Crystal & Symmetry & System & Theory & Remark & Isotropic component of the ⁹¹Zr hyperfine tensor [MHz] \\
\hline
m-zirconium oxide & - & complex of silicon at the zirconium position and silicon at the zirconium position, charge +1, spin 1/2, about C1 symmetry, nucleus: Zr with 7 O at 2.04 to 2.37 Å, 2.16 Å from the atom with the most spin & DD-PBE0 on HSE06 geometries & the isotropic part is numerically unsure by about 3 MHz; the isotropic part lacks core polarization & 8.23 \\
HZO & Pc, #7 & tungsten at the hafnium position, polar orthorhombic phase, Hf and Zr in alternate (001) planes, charge +1, spin 1/2, about C1 symmetry, nucleus: Zr with 7 O at 2.03 to 2.28 Å, 3.49 Å from the atom with the most spin & HSE06 & hardly checked against measurements for such a metal; the isotropic part is numerically unsure by about 3 MHz; the isotropic part lacks core polarization & -8.34 \\